Relaxed structures from a DFT study of interstitial H in amorphous In-Ga-Mg oxide (In:Ga:Mg = 1:1:1)

They can include metastable forms and reference structures, such as a clean host or a free molecule. Learned potentials proposed many of the starting structures, and made any amorphous part.

A periodic cell (Ga22In22Mg22O88), relaxed in r2SCAN:
154
Lattice="12.4219 0 0 0 12.4219 0 0 0 12.4219" pbc="T T T"
In 1.599 1.206 0.06
O 8.869 7.324 0.059
O 9.505 2.509 0.261
Mg 10.519 0.182 0.445
O 11.078 10.671 0.436
O 3.528 6.922 0.464
O 0.944 6.084 0.702
O 8.031 9.961 0.772
Ga 8.292 3.711 0.914
Mg 7.271 8.115 0.857
O 1.388 11.63 1.122
O 11.096 8.128 1.204
O 5.365 8.593 1.2
In 5.161 0.929 1.305
Mg 1.966 7.826 1.448
O 6.131 11.579 1.412
Mg 5.221 3.915 1.662
O 5.968 5.706 1.726
O 6.901 2.848 1.83
Mg 9.766 6.787 1.839
Ga 4.703 7.027 1.894
O 1.69 1.678 2.137
O 11.978 3.481 2.068
O 8.907 4.928 2.185
Mg 0.567 5.181 2.339
Mg 4.857 10.181 2.265
In 11.014 10.195 2.486
Ga 7.52 10.939 2.507
O 10.908 12.415 2.484
O 4.427 2.399 2.616
O 2.51 4.625 2.602
O 2.88 9.449 2.588
Ga 2.295 11.217 2.621
O 8.184 7.63 2.748
O 3.979 12.009 2.784
Ga 2.665 2.875 3.06
O 11.243 6.043 3.071
In 0.098 1.046 3.233
In 10.459 4.026 3.318
O 1.44 7.034 3.31
In 7.258 5.884 3.376
O 9.134 10.546 3.365
O 7.51 0.293 3.492
Ga 7.374 2.303 3.55
O 6.328 9.888 3.517
O 4.138 7.013 3.596
Mg 9.484 0.159 3.825
O 9.228 2.35 3.766
Ga 12.145 7.382 3.931
O 11.872 9.174 4.047
O 1.359 11.846 4.079
Ga 2.73 5.681 4.199
Mg 2.81 8.432 4.31
In 4.192 0.896 4.419
O 7.147 4.159 4.53
In 7.836 8.859 4.549
O 2.639 2.239 4.807
O 6.087 1.897 4.874
O 11.752 1.577 5.006
O 4.179 4.585 5.019
O 6.827 6.895 5.209
O 10.905 4.142 5.396
O 1.448 4.626 5.399
O 2.841 6.971 5.648
Ga 5.631 3.513 5.697
In 7.028 0.012 5.756
O 9.211 0.318 5.79
O 12.041 7.074 5.775
In 9.704 2.398 5.863
O 9.303 8.861 5.917
O 3.055 9.736 5.91
In 4.913 6.479 5.969
In 1.547 11.228 6.031
O 4.79 12.213 5.961
Mg 11.182 8.989 6.149
Mg 5.013 10.342 6.144
O 6.961 10.371 6.115
Mg 0.122 2.917 6.229
Ga 2.826 3.609 6.32
Mg 7.746 5.056 6.339
Ga 11.036 5.637 6.464
O 12.065 10.736 6.633
O 8.063 3.128 6.905
O 9.316 5.986 6.852
O 4.42 2.721 6.999
O 5.932 4.869 7.047
In 1.374 6.287 6.957
In 10.769 12.252 7.186
Mg 8.315 9.746 7.343
O 11.048 2.047 7.422
O 1.632 2.613 7.528
O 4.669 7.559 7.742
O 6.924 0.556 7.822
O 3.011 4.99 7.762
O 12.176 5.258 7.891
O 2.049 12.006 7.919
O 10.801 8.201 8.033
Mg 3.334 1.315 8.12
In 3.289 9.154 8.119
O 4.962 10.316 8.139
O 9.412 11.1 8.216
Ga 9.277 7.171 8.253
Ga 7.601 2.2 8.415
O 1.798 7.77 8.382
O 7.763 8.152 8.392
Ga 4.89 4.039 8.497
Ga 5.875 11.778 8.794
Mg 3.412 6.408 9.115
O 11.611 0.259 9.214
Ga 10.91 2.029 9.259
In 6.074 7.51 9.272
Ga 0.783 11.772 9.256
O 6.264 3.011 9.39
In 1.568 3.746 9.403
O 4.526 0.375 9.539
O 3.523 2.952 9.52
O 9.066 1.965 9.565
Ga 11.312 8.901 9.605
O 5.142 5.565 9.67
O 9.497 5.981 9.652
Mg 11.433 5.487 9.783
O 0.363 10.008 9.834
O 7.171 10.982 9.899
O 11.817 3.45 10.015
Ga 9.089 11.162 9.987
O 3.575 8.208 10.236
O 1.956 5.68 10.306
Mg 1.538 7.819 10.393
O 11.963 7.356 10.507
O 9.88 9.563 10.522
In 4.914 2.189 10.867
O 1.706 12.021 10.855
Mg 3.656 11.803 10.997
Mg 8.342 1.601 11.35
Ga 9.113 5.877 11.429
O 6.152 7.492 11.363
Mg 5.897 5.408 11.513
O 9.015 12.197 11.527
O 4.783 10.386 11.655
O 1.458 3.289 11.82
Ga 4.598 8.528 11.79
O 6.46 1.137 11.897
O 7.734 4.691 11.86
In 6.831 11.231 11.92
O 10.879 5.366 12.009
In 0.555 10.516 12.008
O 3.702 0.974 12.23
O 11.968 1.258 12.203
O 4.585 4.04 12.23
In 2.606 5.018 12.211
O 1.174 8.574 12.25
In 11.627 3.313 12.329
Ga 12.034 7.106 12.372
Mg 9.733 9.196 12.411
